ScGaN$_{2}$ [Pmc2$_{1}$] by DFT (PBEsol) => density 4.674 g/cm³, mean distance to the nearest neighbour 1.978 Å, lattice constant a 3.351 Å, lattice constant b 5.922 Å, lattice constant c 5.109 Å, mean distance from the Ga site to its 4 nearest neighbours 1.967 Å
AlB2-type NbB$_{2}$, -1.6% isotropic strain within the (10-10) plane by r2SCAN meta-GGA => density of states within about 0.2 eV of the Fermi level 0.313 states/eV per atom, mean Fermi velocity 8.799 10⁵ m/s, energy relative to the unstrained cell 9.728 meV/atom, mean in-plane stress, positive in tension -10.92 GPa